[r²SCAN] SrGeO3 in R-3: electron mass (in the ab plane) = 0.36 m_e, electron mass (along c) = 0.51 m_e
[r²SCAN] AuLaO in No. 166: volume = 21.3 Å³/atom
[r²SCAN] Ga2ZnRuBa in No. 123 (remark: metallic, and in good metals electrons carry most of the heat): bulk over shear modulus = 1.93, longitudinal sound speed = 4.53 km/s, transverse sound speed = 2.50 km/s, mean sound speed = 2.79 km/s, Debye temperature = 293 K, minimum lattice thermal conductivity = 0.66 W/(m K)
[r²SCAN] SrRuB2O6 in No. 148: mean Bader basin volume (Sr) = 16.8 Å³, mean Bader basin volume (Ru) = 10.7 Å³, mean Bader basin volume (B) = 1.6 Å³, mean Bader basin volume (O) = 14.0 Å³